First-principles data

Within r2SCAN ΔSCF, a Ga atom (with a share of the trapped electrons; neighbours O at 1.93, 2.02, 2.04 and 2.09 Å; nearest metal In at 2.76 Å; 3.01 Å from the defect) at interstitial H (charge -1; as a hydroxyl; nearest metals Zn at 2.3 Å, Zn at 2.5 Å, In at 2.6 Å, In at 2.6 Å and Ga at 3.0 Å) in melt-quenched amorphous InGaZnO4 (quench rate 3 K/ps) (remark: not checked against measurements; a learned potential made the glass; it may ionize in a larger cell; metals trap two of the electrons, and in HSE06 such forms are almost never as stable as charge +1; without the cell's charged background, about 0.2 eV higher per unit of positive charge) is found to have a core-level Ga 2p binding-energy shift (relative to its element's mean in the defect-free film) of -0.55 eV.

Within r2SCAN ΔSCF, the C–vacancy complex (C_O–V_O) in monoclinic Ga2O3 (charge 0, on the Ga site with 4 O at 1.84 to 1.87 Å, the O site with 3 Ga at 1.84 to 1.94 Å and the O site with 4 Ga at 1.87 to 2.07 Å, atom: Ga with 1 C at 1.92 Å and 4 O at 1.93 to 2.15 Å, 1.9 Å from the defect) (remark: such values missed their lab check, which had only other elements) is found to have a core-level Ga 2p binding-energy shift (relative to the same site in the perfect crystal) of -0.56 eV, a core-level Ga 2p binding-energy shift (relative to the mean over Ga's sites in the perfect crystal) of -0.60 eV, an initial-state part of the Ga 2p shift (relative to the same site in the perfect crystal) of -0.22 eV and a final-state (screening) part of the Ga 2p shift (relative to the same site in the perfect crystal) of -0.34 eV.